Calculated properties

According to r²SCAN, LiGaSiO4 (space group C2/m) has a unit-cell parameter a of 9.816 angstrom, a b-axis length of 5.644 angstrom and a cell parameter along the c axis of 4.754 angstrom.
At the MS2 level, a (100) film of CoNi3Si4 (about 8 Å thick (on the ordered crystal's own axes)) shows an electron work function of 5.15 eV.